HSE06 ΔSCF on r2SCAN geometries predicts that a Cl-on-O substitution adjacent to a Ca-on-Zr substitution in monoclinic ZrO2 (P2_1/c, monoclinic) (charge -1, on the O site with 3 Zr at 2.05 to 2.16 Å, atom: Cl with 4 Zr at 2.43 to 3.25 Å, 9 O at 2.62 to 3.03 Å and 1 Ca at 2.66 Å, part of the defect) (remark: such values missed their lab check, which had only other elements) has a core-level Cl 2p binding-energy shift (relative to Cl on O's site at charge +1) of -0.62 eV.